formula  symmetry  case  theory  remark  result
La2NiPtO6  C2/m, #12  Ga_Ni, 1 in every 4 substituted  PBEsol+DMFT  not the ground state  largest lasting moment of a d shell in the paramagnet 1.808 μB; largest instantaneous moment of a d shell 1.873 μB
L21 TiCo2Al  -  -  PBEsol+DMFT  -  largest lasting moment of a d shell in the paramagnet 0.352 μB; largest instantaneous moment of a d shell 1.582 μB
FeCoNi3  I4mm, #107  (1 0 0) surface plane, 3.7 Å thick film  PBEsol+DMFT  -  largest lasting moment of a d shell in the paramagnet 2.625 μB; largest instantaneous moment of a d shell 2.824 μB
Li2TlMnBr6  P-1, #2  neutral Li_i, 30-atom simulation cell  PBEsol+DMFT  -  largest lasting moment of a d shell in the paramagnet 4.824 μB; largest instantaneous moment of a d shell 4.841 μB
Y2NiAs2  P6_3/mmc, #194  Sc_Y, 1 in every 12 substituted  PBEsol+DMFT  -  largest lasting moment of a d shell in the paramagnet 0.048 μB; largest instantaneous moment of a d shell 0.966 μB
Co2PdNi6  C2/m, #12  (0 0 1) surface plane, 7.1 Å thick film  PBEsol+DMFT  -  largest lasting moment of a d shell in the paramagnet 1.483 μB; largest instantaneous moment of a d shell 1.817 μB; mass enhancement of the quasiparticles 3.712
Rh3Ni  Pm-3m, #221  -  PBEsol+DMFT  -  largest lasting moment of a d shell in the paramagnet 0.288 μB; largest instantaneous moment of a d shell 1.302 μB; mass enhancement of the quasiparticles 1.485
MnWO4  Cmcm, #63  neutral v_O (3-fold site), 36-atom simulation cell  PBEsol+DMFT  not the ground state  largest lasting moment of a d shell in the paramagnet 4.833 μB; largest instantaneous moment of a d shell 4.851 μB
MoCuAl2  P4/mmm, #123  In_Al, with 25% indium  PBEsol+DMFT  -  largest lasting moment of a d shell in the paramagnet 0.316 μB; largest instantaneous moment of a d shell 1.740 μB
Ca2RuAgO6  R3, #146  neutral v_Ca (site 2 of 2), 40-atom simulation cell  PBEsol+DMFT  -  largest lasting moment of a d shell in the paramagnet 0.866 μB; largest instantaneous moment of a d shell 1.831 μB
kotoite-type Co3B2O6  -  -  PBEsol+DMFT  not the ground state  largest lasting moment of a d shell in the paramagnet 2.891 μB; largest instantaneous moment of a d shell 2.910 μB
TiCo4Cu  F-43m, #216  -  PBEsol+DMFT  -  largest lasting moment of a d shell in the paramagnet 0.466 μB; largest instantaneous moment of a d shell 1.622 μB
hcp Co  -  As_Co, 1 in every 36 substituted  PBEsol+DMFT  -  largest lasting moment of a d shell in the paramagnet 0.739 μB; largest instantaneous moment of a d shell 1.614 μB
NaFeH3  P6_3/mmc, #194  -  PBEsol+DMFT  -  largest lasting moment of a d shell in the paramagnet 1.405 μB; largest instantaneous moment of a d shell 1.980 μB
TiNi7  P-6m2  -  PBEsol+DMFT  -  largest lasting moment of a d shell in the paramagnet 0.256 μB; largest instantaneous moment of a d shell 1.615 μB
CrRhNi2  P4/mmm, #123  -  PBEsol+DMFT  -  largest lasting moment of a d shell in the paramagnet 1.959 μB; largest instantaneous moment of a d shell 2.768 μB
scheelite-type CaMoO4  -  Zr_Ca, 1 in every 4 substituted  PBEsol+DMFT  -  largest lasting moment of a d shell in the paramagnet 0.802 μB; largest instantaneous moment of a d shell 1.640 μB
ZrVPt6  P4/mmm, #123  neutral Va_V, 32-atom simulation cell  PBEsol+DMFT  -  largest lasting moment of a d shell in the paramagnet 1.044 μB; largest instantaneous moment of a d shell 2.089 μB
CrIr2Rh  I-4m2  neutral Ir vacancy (site 1 of 2), 32-atom cell  PBEsol+DMFT  -  largest lasting moment of a d shell in the paramagnet 1.940 μB; largest instantaneous moment of a d shell 2.755 μB
YNi3Si2  P6/mmm, #191  -  PBEsol+DMFT  -  largest lasting moment of a d shell in the paramagnet 0.084 μB; largest instantaneous moment of a d shell 1.001 μB; mass enhancement of the quasiparticles 1.207
BaFeRhP2  I-4m2  (100) surface, 7.7 Å film  PBEsol+DMFT  -  largest lasting moment of a d shell in the paramagnet 1.828 μB; largest instantaneous moment of a d shell 2.252 μB
full-Heusler Co2FeAl  -  -  PBEsol+DMFT  -  largest lasting moment of a d shell in the paramagnet 2.547 μB; largest instantaneous moment of a d shell 2.763 μB
Mn2Fe5Co  P3m1, #156  -  PBEsol+DMFT  -  largest lasting moment of a d shell in the paramagnet 0.493 μB; largest instantaneous moment of a d shell 2.080 μB
ScCrO3  Pnma, #62  -  PBEsol+DMFT  not the ground state  largest lasting moment of a d shell in the paramagnet 2.878 μB; largest instantaneous moment of a d shell 3.030 μB
Co3Ni  P6_3/mmc, #194  W_Ni, 1 in every 6 substituted  PBEsol+DMFT  -  largest lasting moment of a d shell in the paramagnet 0.826 μB; largest instantaneous moment of a d shell 1.619 μB
Fe3Al2  Fdd2, #43  (1 0 0) surface plane, 6.4 Å thick film  PBEsol+DMFT  doubtful: the cells may differ in a second way, such as a distortion that only some of them made, so their differences needn't come from the stated change  largest lasting moment of a d shell in the paramagnet 1.682 μB; largest instantaneous moment of a d shell 2.277 μB; mass enhancement of the quasiparticles 3.221
SrFeB  P4/nmm, #129  -  PBEsol+DMFT  -  largest lasting moment of a d shell in the paramagnet 0.580 μB; largest instantaneous moment of a d shell 1.749 μB; mass enhancement of the quasiparticles 1.667
W3MoSe6Te2  Imm2, #44  neutral Mo_Te, 24-atom simulation cell  PBEsol+DMFT  -  largest lasting moment of a d shell in the paramagnet 1.559 μB; largest instantaneous moment of a d shell 2.252 μB
Ca2MnN3  P-1, #2  (0 0 1) surface plane, 5.8 Å thick film  PBEsol+DMFT  -  largest lasting moment of a d shell in the paramagnet 0.834 μB; largest instantaneous moment of a d shell 1.919 μB
IrCoNiAl3  Amm2, #38  (0 1 0) surface plane, 6.2 Å thick film  PBEsol+DMFT  -  largest lasting moment of a d shell in the paramagnet 0.454 μB; largest instantaneous moment of a d shell 1.454 μB; mass enhancement of the quasiparticles 1.407
Fe3AuN  Pm-3m, #221  -  PBEsol+DMFT  -  largest lasting moment of a d shell in the paramagnet 1.873 μB; largest instantaneous moment of a d shell 2.405 μB; mass enhancement of the quasiparticles 4.502
Ti6CoSb2  P-62m, #189  neutral v_Sb, 27-atom simulation cell  PBEsol+DMFT  -  largest lasting moment of a d shell in the paramagnet 0.279 μB; largest instantaneous moment of a d shell 1.711 μB